Calculated properties

1. P$_{2}$Se$_{3}$ (diphosphorus triselenide) in P$\bar{3}$m1, No. 164: LDA bulk modulus B$_{0}$ 48 GPa
2. NbRu2Al3 in P4/mmm: PET-OMat-S (machine-learned potential) bulk modulus B$_{0}$ 172 GPa
3. C$_{20}$H$_{8}$F$_{2}$Mn$_{2}$O$_{8}$S$_{2}$ in P$\bar{1}$, No. 2: rVV10 bulk modulus B$_{0}$ 12 GPa
4. LaPtGe2Si in I4mm: r2SCAN bulk modulus B$_{0}$ 111 GPa